AuF, sheet, on the lattice of TlF by DFT (PBEsol) → ionization energy 6.98 eV
W2MoS6, sheet by DFT (PBEsol) → ionization energy 5.78 eV
Zr3TeSeS4, sheet by DFT (PBEsol) → ionization energy 5.73 eV
MoWS3Se, sheet by WC (remark: doubtful) → ionization energy 5.92 eV
Mo2S2SeTe, sheet, +2.4% biaxial strain in its plane by hybrid DFT (HSE06) (remark: doubtful) → ionization energy 6.09 eV
SnGeS4, sheet, on the lattice of SnGeSe4 by vdW-DF-cx → ionization energy 6.92 eV
Sn2SeTe, sheet by hybrid DFT (HSE06) → ionization energy 4.16 eV
YI3, sheet by PBEsol+SOC → ionization energy 5.61 eV
ZnBr2, sheet by DFT (LDA) → ionization energy 7.03 eV
MgSnSSe, sheet, +2.25% biaxial strain in its plane by DFT (r2SCAN) (remark: doubtful) → ionization energy 5.97 eV
Sb5P, sheet by DFT (r2SCAN) (remark: doubtful: it relaxed to a cell whose proportions differ from the given one's by over 8%) → ionization energy 4.28 eV
K2O, sheet by DFT (r2SCAN) → ionization energy 1.66 eV
GaB3N2P2, sheet, +2% uniaxial strain in its plane, at right angles to a shortest lattice vector by DFT (PBEsol) (remark: doubtful) → ionization energy 5.10 eV
Ge2SeTe, sheet, +0.75% biaxial strain in its plane by DFT (LDA) (remark: doubtful) → ionization energy 4.44 eV
TiSn3Se8, sheet, +1.5% uniaxial strain in its plane, at right angles to a shortest lattice vector by DFT (r2SCAN) → ionization energy 6.05 eV
ScGeBiTe4, sheet, +1% biaxial strain in its plane by DFT (PBEsol) (remark: doubtful) → ionization energy 5.74 eV
Sb4S3Se3, sheet, +2% biaxial strain in its plane by HSE06@PBE (remark: doubtful) → ionization energy 5.99 eV
Sn3S4Se2, sheet by PBEsol+D3 → ionization energy 6.15 eV
ReTaS2Se2, sheet by MS2 (remark: doubtful) → ionization energy 5.90 eV
HgSnSe2, sheet by DFT (PBEsol) (remark: doubtful) → ionization energy 4.84 eV
SnGeSe4, sheet by SCAN → ionization energy 6.10 eV
InTe, sheet, on the lattice of InSe by HSE06@PBE → ionization energy 5.24 eV
Hf2SSe3, sheet by DFT (r2SCAN) → ionization energy 6.01 eV
VOCl, sheet by DFT (r2SCAN) → ionization energy 5.78 eV
NbSe2Cl2, sheet, -2% uniaxial strain in its plane, at right angles to a shortest lattice vector by DFT (LDA) → ionization energy 5.50 eV
NpI3, sheet by EV93 → ionization energy 4.32 eV
SnCdSeTe, sheet, +2% biaxial strain in its plane by DFT (PBEsol) (remark: doubtful) → ionization energy 5.09 eV
Tl2O, sheet by r²SCAN+rVV10 → ionization energy 5.06 eV
Bi2Sb2STe5, sheet by hybrid DFT (HSE06) → ionization energy 5.31 eV
Pb4Se3Te, sheet by DFT (PBEsol) (remark: doubtful) → ionization energy 4.36 eV
Ge2Bi2S5, sheet, on the lattice of Ge2Bi2Se5 by DFT (PBEsol) → ionization energy 5.88 eV
In2TeSe, sheet by DFT (r2SCAN) (remark: doubtful) → ionization energy 5.97 eV